DFT results

formula; symmetry; case; functional; remark; result
polar orthorhombic (Pca21) Hf0.5Zr0.5O2 with Ga on 3.12% of the cation sites and Ta on 3.12% of the cation sites; -; stress-free, one quasi-random Hf15Zr15GaTaO64 cell, uniform polarization reversal with oxygen crossing the cation planes, through Pbcm; r2SCAN+rVV10; -; "transition-state cell volume normalized per cation site 32.46 Å^3; calculated bandgap energy (at the transition state) 4.29 eV"
the aqueous reaction HF + SiH(SiH3)3 → SiF(SiH3)3 + H2; -; undissociated molecules at 1 mol/L in pure water, no explicit solvent; DLPNO-CCSD(T)/CBS//B3LYP-D4 plus ωB97M-V/SMD solvation; "checked against only a few measurements; the continuum hydrates HF too weakly"; ΔrG(25 °C) -62.2 kJ/mol
hexagonal WRh3; P63/mmc; -; r2SCAN+SOC + Boltzmann transport; the same calculation in r2SCAN missed its lab check; "ρa(373 K), phonon-limited 30.8 μΩ·cm; c-axis phonon-limited resistivity at 373 K 26.0 μΩ·cm; direction-averaged phonon-limited resistivity at 373 K 29.0 μΩ·cm"
InGaZnO4 quenched into the amorphous state at 270 K ps⁻¹; -; "O atom (bonded to 2 In and 1 Ga; 2.49 Å from the defect) at interstitial H (charge -1; as a hydroxyl; nearest metals Zn at 2.1 Å, Ga at 2.3 Å, Ga at 2.5 Å, In at 2.9 Å and In at 3.2 Å)"; LAK on r2SCAN geometries; "such values missed their lab check; a learned potential made the glass; metals trap two of the electrons, and in HSE06 such forms are almost never as stable as charge +1; includes a lasting rearrangement of the glass"; ¹⁷O quadrupolar coupling constant C_Q 4.84 MHz
N3≡Ga• dangling bond near the SiO2/GaN polar-face interfaces; -; 0.7 Å into the GaN from interface 1, the Ga face, (0001), of GaN against SiO2, total charge 0, reaction: among the atoms of Ga• + HCl, a step that breaks O-H and forms Ga-Cl; RPBE; "one path at one site in one model; the products have a lower arrangement; not checked against measurements"; final-state energy relative to the isolated neutral dangling bond and gas-phase HCl 1.53 eV
elementary step CH3CHCHCH2* + * → CH2CHCHCH2* + H* on Rh(111); -; -; harmonic transition-state theory on r2SCAN+rVV10//rev-vdW-DF2; "the same calculation in rev-vdW-DF2 missed its lab check on barriers; the slab's lower magnetic state isn't used"; "base-10 logarithm of the forward reaction rate constant in s⁻¹ at 200 °C 8.4; base-10 logarithm of the forward reaction rate constant in s⁻¹ at 300 °C 9.1; base-10 logarithm of the forward reaction rate constant in s⁻¹ at 400 °C 9.6; log10 of the reverse rate constant in s⁻¹ at 300 °C, per site at unit coverages 6.1"
the reaction Cu(dmap)2* → Cu(CH3N(CH3)CH2CH(CH2)O)(dmap)* + H* on Al-terminated θ-CuAl2(001) precovered with 3.8 CH3 per nm²; -; 1.83 nm² cell, dmap: 1-dimethylamino-2-propoxide; rev-vdW-DF2; "the surface itself rearranges; the layer rearranges into a higher form than its reference, and a lower one may exist; the search may have missed a lower arrangement of the layer"; "C-H separation at the saddle point for the dissociating bond 1.64 angstrom; absolute value of the transition-state imaginary frequency, frozen slab 1219 cm^-1; net QTAIM charge on the adsorbate in the transition state -3.04 e; zero-point energy correction to the forward activation energy -0.21 eV"
Ga-doped monoclinic Hf0.5Zr0.5O2 (P21/c) with Ga on 6.25% of cation sites and charge-compensating vacancies on 1.56% of O sites; -; epitaxially strained to the (001) plane of the polar phase at -3% biaxial strain, in its own lowest-energy orientation, single Hf15Zr15Ga2O63 SQS; r2SCAN+rVV10; -; "ECN of Ga 5.3; average bond distance of Ga to its bonded neighbors 1.973 angstrom; ECN of Hf 6.5; average bond distance of Hf to its bonded neighbors 2.100 angstrom; ECN of Zr 6.4; average bond distance of Zr to its bonded neighbors 2.106 angstrom"
gaseous ZnMeF; -; -; PBE0-D3(BJ); -; "Zn-C bond length (central atom to ligand) 1.899 angstrom; Zn-F bond length (central atom to ligand) 1.741 angstrom; IAO charge on the central Zn 1.31 e; net Bader charge on the Zn center 1.03 e"
the gas-phase reaction CH2CHI → C2H2 + HI; -; -; PBE0-D3(BJ); the same calculation in ωB97M-V missed its lab check on main-group barriers; "enthalpy of activation at 298 K for a single step 257.8 kJ/mol; single-step activation entropy at 298 K and 1 bar 23 J/(mol K)"
reaction [Al(N(CH3)2)3]2(g) + 1/2 [RhCl3]2(g) → RhAl(s) + AlCl3(g) + 6 CH3NCH2(g) + 3 H2(g); -; -; rev-vdW-DF2; this method missed its lab check, putting depositions too far uphill; "electronic energy change of the reaction, ΔE 3.75 eV; Gibbs reaction energy at 200 °C, all gases at 1 bar each -3.63 eV; Gibbs reaction energy at 300 °C, all gases at 1 bar each -4.93 eV; Gibbs reaction energy at 400 °C, all gases at 1 bar each -6.23 eV"
amorphous SiO2 with 4.1 OH per nm²; -; inhibitor layer of tris(dimethylamino)(methyl)silane (bound by SiMe(NMe2)3 + H* → SiC5H15N2* + C2H7N), 1.45 nm² cell, 0.7 molecules per nm²; r2SCAN+rVV10; "one patch of a glass that a learned potential made; the slab has a lower form"; "mean Si-O bond length to the surface 1.64 angstrom; mean net Bader charge of the largest adsorbed fragment per molecule 0.95 e; change in the cell's dipole moment from the uninhibited surface (positive if its positive end points outward) 0.36 e Å"